We ran r2SCAN+rVV10 on glassy Si-Li-Na-O (cation ratio Si:Li:Na = 63:25:12) (remark: a learned potential made the glass; this method failed its lab check; its conductivities tend to be low) and found that its Allen-Feldman thermal conductivity at 300 K is 0.925 W/(m K) and its thermal diffusivity at 300 K is 0.470 mm²/s.

We ran r2SCAN+rVV10 on glassy Ta-Ba-Ti-Nb-O (cation ratio Ta:Ba:Ti:Nb = 52:19:17:12) (remark: a learned potential made the glass; this method failed its lab check; its conductivities tend to be low) and found that its Allen-Feldman thermal conductivity at 300 K is 0.626 W/(m K) and its thermal diffusivity at 300 K is 0.292 mm²/s.

When amorphous Hf40Si34Al26 oxide is calculated with r2SCAN+rVV10 (remark: a learned potential made the glass; this method failed its lab check; its conductivities tend to be low), the Allen-Feldman thermal conductivity at 300 K is 0.725 W/(m K) and the thermal diffusivity at 300 K is 0.328 mm²/s.

We ran r2SCAN+rVV10 on glassy Na₆.₁O₆₂.₅K₆.₇Ba₃.₈P₂₀.₉ (remark: a learned potential made the glass; this method failed its lab check; its conductivities tend to be low) and found that its Allen-Feldman thermal conductivity at 300 K is 0.408 W/(m K) and its thermal diffusivity at 300 K is 0.216 mm²/s.

We ran r2SCAN+rVV10 on amorphous Sn72Al28 oxide (remark: a learned potential made the glass; this method failed its lab check; its conductivities tend to be low) and found that its Allen-Feldman thermal conductivity at 300 K is 0.842 W/(m K) and its thermal diffusivity at 300 K is 0.341 mm²/s.

When amorphous Ge24Sb13Te63 is calculated with r2SCAN+rVV10 (remark: a learned potential made the glass; this method failed its lab check; its conductivities tend to be low), the Allen-Feldman thermal conductivity at 300 K is 0.153 W/(m K) and the thermal diffusivity at 300 K is 0.127 mm²/s.

We ran r2SCAN+rVV10 on glassy Hf-Nb-Si-O (cation ratio Hf:Nb:Si = 61:34:5) (remark: a learned potential made the glass; this method failed its lab check; its conductivities tend to be low) and found that its Allen-Feldman thermal conductivity at 300 K is 0.753 W/(m K) and its thermal diffusivity at 300 K is 0.321 mm²/s.

When glassy Al-Zr-Si-Hf-O (cation ratio Al:Zr:Si:Hf = 46:30:15:9) is calculated with r2SCAN+rVV10 (remark: a learned potential made the glass; this method failed its lab check; its conductivities tend to be low), the Allen-Feldman thermal conductivity at 300 K is 0.994 W/(m K) and the thermal diffusivity at 300 K is 0.415 mm²/s.